First-principles data

ordered CdTe<sub>0.25</sub>Se<sub>0.75</sub> [P-43m] was studied in r²SCAN+rVV10, where its mean linear thermal expansion at 300 K equals 3.7 ppm/K, its mean linear thermal expansion from 300 to 1000 K equals 4.0 ppm/K, its fully quasi harmonic thermal expansion at 300 K equals 3.8 ppm/K, its mean Gruneisen parameter at 300 K equals 0.41, its thermal pressure at 300 K equals 0.55 MPa/K and its zero point swelling equals 0.29 % of volume.

Yb(OH)2Cl [P21/m] was studied in r²SCAN+rVV10 and HSE06, where its static dielectric constant equals 10.2.